First-principles data

* amorphous indium-gallium oxide (1:5 In:Ga), Ga atom (neighbours O at 1.82, 1.87 and 1.87 Å; H at 1.53 Å; nearest metal Ga at 3.13 Å; 1.53 Å from the defect) at interstitial H (charge -1; as H on metal; nearest metals Ga at 1.5 Å, In at 2.2 Å, Ga at 2.7 Å, Ga at 3.1 Å and Ga at 3.2 Å): DFT (r2SCAN) (remark: not checked against measurements; a learned potential made the glass; usually not the lowest form at this charge; without the cell's charged background, about 0.2 eV higher per unit of positive charge; with the core hole its sign may differ) initial-state Ga 1s binding-energy shift (relative to its element's mean in the defect-free film) 0.08 eV, initial-state Ga 1s binding-energy shift (relative to the same atom without the defect) -0.14 eV
* a shorted capacitor of polar (Pca21) Hf0.5Zr0.5O2 (001) between W(110) electrodes, 8 cation planes thick, ordered alloy, bcc W strained to fit the film, abrupt single-domain model, polarization counted from cubic fluorite, with Sr in place of all the outermost cations and 1 O removed for each outermost cation at its top interface, polarized toward the top interface: TASK on r²SCAN+rVV10 geometries (remark: not checked against measurements; the film became distorted at an interface) shift of the top interface's electron barrier from the stoichiometric interface's 0.47 eV
* reaction H2* + Br* → HBr* + H* on Al-terminated D023-ZrAl3(110): harmonic transition-state theory on rev-vdW-DF2 (remark: this method missed its lab check on barriers; the saddle has no imaginary mode on a rigid slab) log10 of the forward rate constant in s⁻¹ (200 °C, per site at unit coverages) -5.7, log10 of the forward rate constant in s⁻¹ (300 °C, per site at unit coverages) -3.1, log10 of the forward rate constant in s⁻¹ (400 °C, per site at unit coverages) -1.2, log10 of the backward rate constant in s⁻¹ (300 °C, per site at unit coverages) 11.3
* orthorhombic (Pca2_1) Hf0.5Zr0.5O2(001) ferroelectric capacitor with O-terminated RuO2(100) electrodes at zero bias, 8 cation planes thick, ordered alloy, rutile RuO2 strained to fit the film, abrupt single-domain model, polarization counted from cubic fluorite, with 1/2 H added for each outermost cation at its top interface, polarized toward the top interface: LDA on r²SCAN+rVV10 geometries (remark: the same calculation in HSE06 missed its lab check; an electrode reconstructed; sensitive to spin) electron barrier (interface that the polarization points away from) 3.07 eV, electron barrier (interface that the polarization points toward) 1.85 eV, hole barrier (interface that the polarization points away from) 0.91 eV, hole barrier (interface that the polarization points toward) 2.12 eV
* Mo(110)/wz-Al0.67Sc0.33N(0001)/Mo(110) heterostructure under short-circuit conditions, 8 cation planes thick, ordered alloy with zigzag chains of the rarer cation, bcc Mo strained to fit the film, single domain, with Si in place of all the outermost cations at its top interface, at the top electrode: RPBE on r²SCAN+rVV10 geometries (remark: the same calculation in r2SCAN+rVV10 missed its lab check; an interface reacted; includes any change in the interface's bonding) change in the electron barrier on polarization switching (pointing away from the electrode minus toward it) -1.15 eV
* amorphous indium-zinc oxide (1:2 In:Zn), Zn atom (bonded to 5 O at 1.98 to 2.19 Å), quenched structure 3, no defects: r²SCAN with semicore states (remark: such values missed their lab check; a learned potential made the glass) quadrupole coupling C_Q of ⁶⁷Zn -6.8 MHz
* orthorhombic (Pca2_1) Hf0.5Zr0.5O2(001) ferroelectric capacitor with O-terminated IrO2(100) electrodes at zero bias, 8 cation planes thick, ordered alloy, rutile IrO2 strained to fit the film, abrupt single-domain model, polarization counted from cubic fluorite, with 1 O removed for each outermost cation at its top interface, polarized toward the top interface: r²SCAN+rVV10 (remark: the same calculation in HSE06 missed its lab check; some inner layers became tetragonal or distorted; an electrode reconstructed) electron barrier (interface that the polarization points away from) 3.61 eV, electron barrier (interface that the polarization points toward) 1.67 eV, hole barrier (interface that the polarization points away from) 0.99 eV, hole barrier (interface that the polarization points toward) 2.94 eV
* amorphous indium-gallium oxide (1:1 In:Ga), O atom (bonded to 3 In and 1 Ga; 3.32 Å from the defect) at an O vacancy holding two H (charge +2; as one H on metal and a hydroxyl; the missing O was bonded to 2 In and 2 Ga; nearest metals Ga at 2.0 Å, In at 2.3 Å, Ga at 2.3 Å, In at 3.0 Å and In at 3.3 Å): HSE06 on r²SCAN geometries (remark: such values missed their lab check; a learned potential made the glass) quadrupole coupling C_Q of ¹⁷O 4.42 MHz